DFT results

According to PBEsol, a ruthenium substitutional on cobalt (RuCo) (5-fold site) in As4 Co3 La2 Rh1 [C222] (substitution level 1/9) has a lattice constant a of 5.926 Å, a lattice constant b of 5.936 Å, a lattice constant c of 9.532 Å, a mean distance from the doped site to its 5 nearest neighbours of 2.437 Å and a change in volume per atom of 1.322 %.
According to vdW-DF-cx, a (10-10) thin film of Pt1 Sc1 Sn1 (thickness of about 8 Å, with substitution of the outermost Pt by Pd) has a density of states within about 0.2 eV of the Fermi level of 0.869 states/eV per atom.
According to r2SCAN+rVV10, B2 Co1 Ir1 Sc1 [I-4m2] has a density of states within about 0.4 eV of the Fermi level of 0.442 states/eV per atom.
At the HSE06 level, a (110) slab of As1 Au1 Sr1 [I41md] (6.2 Å thin film) shows a theoretical smallest direct gap of 0.965 eV.
According to PBEsol, a (110) slab of Cr1 Mo4 V4 [I4/mmm] (19.2 Å thin film) has a work function of 4.70 eV.
At the Stillinger-Weber (force field) level, Hg1 Te5 Zn4 [R3m] (remark: without LO-TO splitting) shows a top optical phonon of 275 cm-1.
At the PBEsol level, a phosphorus substitutional on tellurium (PTe) (site 5 of 6) in a sheet of Bi2 Ga1 Sb1 Te6 (substitution level 1/12) shows a theoretical gap between filled and empty levels of 0.000 eV.
At the MVS level, the (110) surface of CrPd4 [I4/m] (12.9 Å film) (remark: not the ground state) shows a net moment of 0.71 μB/atom.
According to r2SCAN, a neutral Li interstitial in In6GaAs7 [I-4m2] (28-atom cell, from the pure elements) has a defect formation energy of 0.01 eV.
At the HSE06 level, a zinc substitutional on magnesium (ZnMg) in F6 Mg1 Ti1 [Fm-3m] (substitution level 1/4) shows a theoretical widest gap near the Fermi level of 6.478 eV and a theoretical gap between filled and empty levels of 6.478 eV.
As measured, Mo1 O4 Zn1 (P-1) has a formation enthalpy of -1139.7 kJ/mol. At the BLYP level, Mo1 O4 Zn1 [P21/c] shows an energy of formation of -2.05 eV/atom.
At the PBEsol level, a germanium substitutional on tin (GeSn) in Ca1 Mg1 Sn1 [P4/nmm] (substitution level 1/8) shows a substitution energy of 0.11 eV.
At the HSE06 level, a (100) slab of Hf2 O8 Ti1 W1 [Cmm2] (10.0 Å thin film) (remark: doubtful) shows a theoretical band gap of 1.06 eV.
According to HSEsol+SOC, a (001) slab of Ge1 Ir1 La1 [P213] (9.7 Å thin film) has a work function of 3.53 eV.
At the PET-OMat-S (machine-learned potential) level, V2RhGa [I4/mmm] shows an elastic constant C44 of 112.1 GPa, a Poisson's ratio (Hill average) of 0.316, a longitudinal speed of sound in a polycrystal of 5.803 km/s, a transverse speed of sound in a polycrystal of 3.010 km/s and an elastic Debye temperature of 418.7 K.
At the r2SCAN level, Hf1 Li1 Pb1 Rh1 [F-43m] shows a median energy of the optical transitions of 3.263 eV.